DFT results

formula & symmetry & case & functional & result \\
\hline
SrScAg2Ga2 & P-3m1 & +2.25% uniaxial strain along [0001], other dimensions held & r²SCAN & mean distance to the nearest neighbour 2.835 Å; shortest distance from Sr to its first shell of neighbours 3.533 Å; longest distance from Sr to its first shell of neighbours 3.802 Å \\
TiWCSi & No. 160 & +2.4% biaxial strain in the (0001) plane, other dimensions held & r²SCAN & mean distance to the nearest neighbour 2.269 Å; shortest distance from Ti to its first shell of neighbours 2.129 Å; longest distance from Ti to its first shell of neighbours 2.129 Å \\
chalcopyrite CdSiAs2 & I-42d & +2% uniaxial strain along [001], other dimensions held & HSE & mean distance to the nearest neighbour 2.450 Å; shortest distance from As to its first shell of neighbours 2.379 Å; longest distance from As to its first shell of neighbours 2.664 Å \\
K3Na6SbAs2O12 & I222 & on the lattice of Rb3Na6SbAs2O12 & HSE & mean distance to the nearest neighbour 2.040 Å; mean distance from the K site to its first shell of neighbours 2.937 Å \\
Fe-langasite Sr$_{3}$Fe$_{3}$Si$_{2}$NbO$_{14}$ & - & spins up-up-down & GGA-PBEsol & mean distance to the nearest neighbour 1.847 Å \\
zirconium platinum nickel silicide Zr$_{2}$PtNiSi$_{4}$ & No. 6 & +3% biaxial strain in the (100) plane, other dimensions held & r²SCAN & mean distance to the nearest neighbour 2.532 Å; shortest distance from Ni to its first shell of neighbours 2.406 Å; longest distance from Ni to its first shell of neighbours 2.566 Å \\
Na$_{2}$VS$_{2}$F & No. 12 & +3.38% shear strain between [010] and [100] & GGA-PBEsol & mean distance to the nearest neighbour 2.353 Å; shortest distance from V to its first shell of neighbours 2.384 Å; longest distance from V to its first shell of neighbours 2.410 Å \\
Cu2GaAlO4 & P-3m1 & +1.6% biaxial strain in the (0001) plane, other dimensions held & r²SCAN & mean distance to the nearest neighbour 1.894 Å; shortest distance from Ga to its first shell of neighbours 1.990 Å; longest distance from Ga to its first shell of neighbours 1.990 Å \\
In$_{2}$Si$_{2}$P$_{3}$Br$_{3}$ & - & freestanding sheet & HSE & mean distance to the nearest neighbour 2.274 Å; height between the outermost atoms 4.035 Å; lattice constant a 6.833 Å; mean distance from the In site to its 3 nearest neighbours 2.481 Å \\
HNiSe2 & Pmn21 & on the lattice of HNiS2 & r²SCAN+rVV10 & mean distance to the nearest neighbour 1.903 Å; mean distance from the Se site to its first shell of neighbours 2.199 Å \\
calcium chromium phosphide Ca$_{2}$CrP$_{3}$ & No. 2 & -3% biaxial strain in the (001) plane, other dimensions held & r²SCAN & mean distance to the nearest neighbour 2.396 Å; shortest distance from Cr to its first shell of neighbours 2.174 Å; longest distance from Cr to its first shell of neighbours 2.211 Å \\
Hg$_{3}$STe$_{2}$ & No. 156 & on the lattice of Cd3STe2 & GGA-PBEsol & mean distance to the nearest neighbour 2.671 Å; mean distance from the Hg site to its 4 nearest neighbours 2.723 Å \\
Ga$_{6}$N$_{2}$P$_{3}$As & No. 156 & +3% shear strain between [1-100] and [0001] & r²SCAN & mean distance to the nearest neighbour 2.174 Å; shortest distance from P to its first shell of neighbours 2.285 Å; longest distance from P to its first shell of neighbours 2.353 Å \\
mercury zinc sulfide HgZn$_{3}$S$_{4}$ & No. 156 & +2% biaxial strain in the (0001) plane, other dimensions held & r²SCAN & mean distance to the nearest neighbour 2.376 Å; shortest distance from S to its first shell of neighbours 2.335 Å; longest distance from S to its first shell of neighbours 2.548 Å \\
RhSn$_{2}$ intermetallic & No. 62 & +5.4% shear strain between [001] and [100] & r²SCAN & mean distance to the nearest neighbour 2.728 Å; shortest distance from Sn to its first shell of neighbours 2.696 Å; longest distance from Sn to its first shell of neighbours 3.632 Å \\
calcium palladium germanide CaPd$_{3}$Ge & No. 74 & on the lattice of BaPd3Ge & r²SCAN & mean distance to the nearest neighbour 2.608 Å; mean distance from the Ca site to its 15 nearest neighbours 3.441 Å \\